LiCu3O2 (space group P2) by r2SCAN => ρ 5.086 g/cm^3, average nearest-neighbor distance ⟨dNN⟩ 1.823 Å, a 4.174 Å, unit-cell edge length b 4.294 Å, lattice parameter c 8.369 Å, conventional unit cell angle β 91.79 deg
V4Si3GeS4 (space group I-42m) by r²SCAN+rVV10 => ρ 4.891 g/cm^3, average nearest-neighbor distance ⟨dNN⟩ 2.462 Å, a 4.807 Å, lattice parameter c 14.37 Å, mean distance between the vanadium site and the 9 closest atoms 2.551 Å
Ta5NbN6 (space group Imm2) by r2SCAN => ρ 13.17 g/cm^3, average nearest-neighbor distance ⟨dNN⟩ 2.086 Å, a 5.815 Å, unit-cell edge length b 9.014 Å, lattice parameter c 5.204 Å, mean distance between the niobium site and the 3 closest atoms 2.056 Å
Ba2SrCa7Zn2 (space group I4mm) by r2SCAN => ρ 2.636 g/cm^3, average nearest-neighbor distance ⟨dNN⟩ 3.572 Å, a 5.512 Å, lattice parameter c 32.08 Å, mean distance between the zinc site and the 8 closest atoms 3.266 Å
PtCoSi (space group F-43m) by r2SCAN => ρ 11.48 g/cm^3, average nearest-neighbor distance ⟨dNN⟩ 2.366 Å, a 5.465 Å, mean distance between the cobalt site and the 4 closest atoms 2.366 Å
Sc2S3 (space group Pbcn) by HSE06 => ρ 3.022 g/cm^3, average nearest-neighbor distance ⟨dNN⟩ 2.548 Å, a 9.367 Å, unit-cell edge length b 6.488 Å, lattice parameter c 6.729 Å, mean distance between the scandium site and the 6 closest atoms 2.593 Å [experiment: Sc2S3 (orthorhombic, Fddd): density = 2.91 g/cm³ (298 K)]
W4SeTe7 (space group Cm) by r²SCAN+rVV10 => ρ 9.418 g/cm^3, average nearest-neighbor distance ⟨dNN⟩ 2.675 Å, a 28.91 Å, unit-cell edge length b 3.507 Å, lattice parameter c 6.073 Å, conventional unit cell angle β 102.1 deg
TaRhGe (space group F-43m) by r2SCAN => ρ 11.30 g/cm^3, average nearest-neighbor distance ⟨dNN⟩ 2.572 Å, a 5.939 Å, mean distance between the germanium site and the 4 closest atoms 2.572 Å
TiPtPd2 (space group Cmcm) by r2SCAN => ρ 12.73 g/cm^3, average nearest-neighbor distance ⟨dNN⟩ 2.723 Å, a 5.506 Å, unit-cell edge length b 9.641 Å, lattice parameter c 4.480 Å, mean distance between the palladium site and the 12 closest atoms 2.762 Å
CuAgZnSiTe4 (space group I-4) by HSE06 => ρ 5.647 g/cm^3, average nearest-neighbor distance ⟨dNN⟩ 2.596 Å, a 6.078 Å, lattice parameter c 12.34 Å, mean separation ⟨d⟩ between copper and its 4 closest neighbors 2.589 Å, mean separation ⟨d⟩ between silver and its 4 closest neighbors 2.754 Å
La3GaO (space group Pm-3m) by r2SCAN => ρ 6.640 g/cm^3, average nearest-neighbor distance ⟨dNN⟩ 2.712 Å, a 5.009 Å, mean distance between the gallium site and the 12 closest atoms 3.542 Å
AuYTe2 (space group R3m) by r²SCAN+D3(BJ) => ρ 6.641 g/cm^3, average nearest-neighbor distance ⟨dNN⟩ 2.828 Å, a 4.559 Å, lattice parameter c 22.55 Å, mean distance between the gold site and the 3 closest atoms 2.715 Å
RbBa2AgBr6 (space group R3) by r2SCAN => ρ 3.942 g/cm^3, average nearest-neighbor distance ⟨dNN⟩ 3.036 Å, a 8.059 Å, lattice parameter c 21.29 Å, mean distance between the rubidium site and the 6 closest atoms 3.398 Å
Nb6Mn4AgPd (space group I4/mmm) by r2SCAN => ρ 9.013 g/cm^3, average nearest-neighbor distance ⟨dNN⟩ 2.665 Å, a 4.202 Å, lattice parameter c 20.69 Å, mean separation ⟨d⟩ between palladium and its 12 closest neighbors 2.955 Å, mean separation ⟨d⟩ between silver and its 12 closest neighbors 2.955 Å
KIn2F7 (space group Cmmm) by r2SCAN => ρ 4.450 g/cm^3, average nearest-neighbor distance ⟨dNN⟩ 2.188 Å, a 6.673 Å, unit-cell edge length b 10.83 Å, lattice parameter c 4.149 Å, mean distance between the indium site and the 7 closest atoms 2.129 Å [experiment: KIn2F7 (P21/m): density = 4.58 g/cm³ (single crystal, measured density)]
Ta2PdAu3 (space group P4mm) by r2SCAN => ρ 17.38 g/cm^3, average nearest-neighbor distance ⟨dNN⟩ 2.799 Å, a 3.421 Å, lattice parameter c 8.643 Å, mean distance between the tantalum site and the 10 closest atoms 2.832 Å